We ran r2SCAN+rVV10 on atomic F on m-ZrO2(001) with 7.5 bridging OH per nm² (hydroxylated surface) (coverage 0.93 per nm²) (remark: a bond of the surface opens) and found that its adsorbate net charge from Bader analysis is -0.78 e, its VL shift upon adsorption is 0.02 eV and its absolute value of the Hirshfeld magnetic moment on the adsorbate is 0.00 Bohr magnetons.
We ran rev-vdW-DF2 on CH2CH adsorbed on Ir(111) precovered with 7.8 CH per nm² (1.03 nm² cell) and found that its q_ads (Bader) is -0.25 e, its ΔWF on adsorption is -0.16 eV and its top harmonic vibrational frequency of the adsorbed species is 2980 cm^-1.
We ran r2SCAN+rVV10 on pyrrole adsorbed on bare cubic TaN(100), distorted (coverage 0.65 per nm², intact) (remark: the thin slab distorts; the surface is metastable, as it has a lower form) and found that its adsorbate net charge from Bader analysis is -0.94 e and its adsorbate-induced work-function shift, Δφ is -0.26 eV.
We ran r2SCAN+rVV10 on O2 on the chlorinated (-111) surface of monoclinic HfO2, carrying 2.3 terminal and 6.9 bridging Cl per nm² (coverage 0.76 per nm², intact) and found that its adsorbate net charge from Bader analysis is -0.01 e, its VL shift upon adsorption is -0.03 eV and its absolute value of the Hirshfeld magnetic moment on the adsorbate is 1.99 Bohr magnetons.